First-principles data

r2SCAN+DMFT at 600 K with no U on the anions, paramagnetic, at long wavelengths predicts that the titanium tantalum oxide TiTaO4 (I41md) (double counting: following, bands: r2scan, kelvin: 600, wavelength: 633) has a long-wavelength index of refraction from dynamical mean-field theory of 2.41. r2SCAN, at 300 K with vibrations predicts that Zn3BeSi2O8 (R3) has a mean atomic volume at T = 300 K (r²SCAN, lattice vibrations included) of 11.48 A^3/atom.